According to r2SCAN, IrMg2RhSn4 (space group #38) has an elastic constant (C44) of 33.4 GPa, an elastic constant (C55) of 40.6 GPa and an elastic constant (C66) of 75.9 GPa.